{"formula": "plutonium", "sg": "Fm-3m", "xc": "vdW-DF-cx", "remark": "not the ground state; doubtful: it includes the strain energy of another functional's geometry", "total energy with respect to the P21/m structure [meV per atom]": 740.4}
{"formula": "La2NiCu", "sg": "Amm2", "xc": "LAK", "remark": "doubtful: it includes the strain energy of another functional's geometry", "total energy with respect to the P21/m structure [meV per atom]": 6.21}
{"formula": "CaSnS2", "sg": "P4/nmm", "case": "started as Pmn21", "xc": "DFT (r2SCAN)", "total energy with respect to the P21/m structure [meV per atom]": 0.00}
{"formula": "KHCl2", "sg": "I4/mcm", "xc": "RPA@r²SCAN", "total energy with respect to the P21/m structure [meV per atom]": -10.84}
{"formula": "AuAg", "sg": "P4/nmm", "xc": "WC", "remark": "doubtful: it includes the strain energy of another functional's geometry", "total energy with respect to the P21/m structure [meV per atom]": 41.20}
{"formula": "AlSBr", "sg": "P3m1", "xc": "PET-OMAD-S+D3(BJ) (machine-learned potential)", "total energy with respect to the P21/m structure [meV per atom]": -2.97}
{"formula": "VHg", "sg": "Pm-3m", "xc": "WC", "remark": "not the ground state; doubtful: it includes the strain energy of another functional's geometry", "total energy with respect to the P21/m structure [meV per atom]": 208.5}
{"formula": "SrScAgTe3", "sg": "C2/m", "xc": "hybrid DFT (HSE06)", "remark": "doubtful: it includes the strain energy of another functional's geometry", "total energy with respect to the P21/m structure [meV per atom]": 44.38}
{"formula": "CsKMgPb", "sg": "Amm2", "xc": "hybrid DFT (HSE06)", "remark": "doubtful: it includes the strain energy of another functional's geometry", "total energy with respect to the P21/m structure [meV per atom]": 11.81}
{"formula": "AuSn2Bi", "sg": "R-3m", "xc": "WC", "remark": "doubtful: it includes the strain energy of another functional's geometry", "total energy with respect to the P21/m structure [meV per atom]": 81.14}
{"formula": "La2CoAg", "sg": "P4/mmm", "xc": "PET-OMat-S (machine-learned potential)", "total energy with respect to the P21/m structure [meV per atom]": 53.32}